According to DFT (PBEsol), the (100) surface of YPtGa3 (I-4m2) (6.1 Å film) has an average nearest-neighbor distance of 2.596 Å, a slab thickness between the outermost nuclei of 5.002 Å and a separation of the closest pair of atoms of 2.465 Å.